Calculated properties

With HSE06 hybrid DFT, we obtain for Nb3B4 (niobium boride) [Immm] (remark: not checked against measurements) a total Fermi surface area, summed over both spins of 28.6 Å⁻², a mean Fermi velocity v_F of 8.21 ×10⁵ m/s and a Fermi-level DOS per atom of 0.239 states/(eV atom).
With GGA-PBEsol, we obtain for TiRuP (titanium ruthenium phosphide) [P-62m] (remark: not checked against measurements; the lattice has imaginary phonons at 295 K in one or more functionals) a total Fermi surface area, summed over both spins of 21.9 Å⁻², a mean Fermi velocity v_F of 2.17 ×10⁵ m/s and a Fermi-level DOS per atom of 1.03 states/(eV atom).